DFT results

Cd3ZnSe2Te2 in Pm, Cl substituting for Se (next to 3 Cd and 1 Zn), 1 in 8
functional: PBEsol
calculated widest gap near the Fermi level: 0.347 eV
calculated gap between filled and empty levels: 0.000 eV

ordered Mg0.5Cd0.5Zn2P2 in C2/m
functional: r2SCAN
formation energy: -0.33 eV/atom

Au5Ag6Sn(001) surface in Immm, 18.4 Å thick layer
functional: HSE12s
remark: doubtful: it includes the strain energy of another functional's geometry
surface energy: 0.93 J/m2

Pd4Au in Immm
functional: SevenNet-0 (machine-learned potential)
remark: without LO-TO splitting
highest zone-center phonon frequency: 158 cm-1

barium hafnium sulfide (BaHfS3) in Cmmm
functional: r2SCAN
lattice constant a: 6.917 Å
lattice constant b: 14.59 Å
lattice constant c: 4.962 Å

CoPd3(110) surface in P4/mmm, 5.7 Å thick layer
functional: HSE12s
net magnetic moment: 0.82 μB/atom

W3ReS4Se4 in Pmm2, Te substituting for Se (site 2 of 2), 1 in 8
functional: rVV10
density of states within about 0.4 eV of the Fermi level: 0.250 states/eV per atom
spin polarisation near the Fermi level: 3.99 %
net spin moment of the cell: 0.467 μB
largest spin moment on one atom: 0.169 μB

Sc8Ag4LiMg2Cu in Imm2
functional: r2SCAN
volume: 20.4 Å³/atom

Pd2Ni in I4/mmm, (100) surface, 6.8 Å film
functional: optB88-vdW
work function: 4.65 eV

MoRhPt(110) surface in I4mm, 3.9 Å thick layer
functional: r2SCAN
work function: 4.89 eV

Sb4Te3SeBr4 in P3m1
functional: SCAN+rVV10
volume: 32.3 Å³/atom

Ca3SiO4Br2(010) surface in P-1, 14.6 Å thick layer
functional: r2SCAN+rVV10
remark: doubtful: it includes the strain energy of another functional's geometry
surface energy: 0.66 J/m2

Ti2NbZn in P4/mmm, neutral v_Nb defect, supercell size: 32 atoms, reference: pure elements
functional: N12
remark: doubtful: it includes the strain energy of another functional's geometry
formation energy: 2.01 eV

L12 CrPt3, Ge_Pt defect, 16.7% Ge-doped
functional: r2SCAN
density of states within about 0.4 eV of the Fermi level: 0.720 states/eV per atom
spin polarisation near the Fermi level: 47.31 %
net spin moment of the cell: 7.278 μB
largest spin moment on one atom: 3.422 μB

AuCu2Sn3 in R-3
functional: r2SCAN
formation energy: -0.05 eV/atom

Hg3S2Se(010) surface in Cc, 12.7 Å thick layer
functional: HSE06
calculated band gap: 1.11 eV

nickel carbide (Ni3C) in P6_322, (11-20) face, 9.0 Å thick layer
functional: PBEsol
density of states within about 0.2 eV of the Fermi level: 0.730 states/eV per atom

Ga3Bi in P4mm, Si_Ga defect (next to 4 Bi and 4 Ga), on 1 of 24 sublattice sites
functional: HSE03
density of states within about 0.4 eV of the Fermi level: 0.416 states/eV per atom

NbWGe2Si2 in P4mm, neutral v_Ge defect (next to 4 Ge, 1 Nb, 1 Si and 4 W), supercell size: 24 atoms, reference: pure elements
functional: r2SCAN
formation energy: 2.20 eV

AuIn8Bi2, (100) thin film, roughly 8 angstroms thick, using the ordered phase's crystallographic axes, outermost indium atoms replaced by tin
functional: PBEsol
remark: doubtful
density of states within about 0.2 eV of the Fermi level: 0.704 states/eV per atom

Ru2O5(001) surface in C2/m, 9.7 Å thick layer
functional: r2SCAN
mean distance to the nearest neighbour: 1.820 Å
distance between the film's outermost nuclei: 9.970 Å
shortest distance between two atoms: 1.672 Å

CoPdSn2(10-10) surface in P-3m1, 6.8 Å thick layer
functional: PBEsol
work function: 4.20 eV

GeSi6 in R-3m, Al substituting for Ge, 1 in 8
functional: LDA
remark: doubtful
net spin moment of the cell: 0.476 μB
largest spin moment on one atom: 0.029 μB

CaIr2RhAl4 in R-3m
functional: PBEsol
density of states within about 0.4 eV of the Fermi level: 0.293 states/eV per atom